Simulation summary

We ran r2SCAN meta-GGA on the (001) tetragonal CsO₂ surface [No. 139] (film 7.1 angstroms in thickness) and found that its work function is 4.18 eV.
We ran HSE06 hybrid DFT on the (001) tetragonal Pd₄Te surface [No. 114] (film 11.5 angstroms in thickness) and found that its work function is 4.84 eV.
We ran DFT-LDA on a slab cut parallel to the (110) plane of Sr₄Mg₃ (about 9 Å thick, with calcium in place of the outermost magnesium) and found that its work function is 1.41 eV.
When the (10-11) hexagonal YSi₂ surface [No. 191] (film 15.7 angstroms in thickness) is calculated with MS-PBEl, the work function is 3.93 eV. Experimentally, YSi2 (phase not stated) has a work function of 3 eV.